Simulation summary

S substituting for Al at the (101)[010] symmetric tilt grain boundary in θ-CuAl2, 1.08 solute atoms per nm²
functional: r2SCAN
remark: not checked against measurements; a lower structure of the clean boundary exists
most-stable-site segregation energy, bulk CuAl$_2$ same-site reference, negative when bound: -0.46 eV